Crystal & Symmetry & System & Method & Mean nearest-neighbour (NN) spacing [Å] & Film thickness measured between the outermost atomic centers [Å] & Separation of the closest pair of atoms [Å] \\
\hline
(100)-oriented PbSiO$_4$ surface & Pmn2$_1$, #31 & 6.0 Å film & LDA & 1.791 & 6.071 & 1.633 \\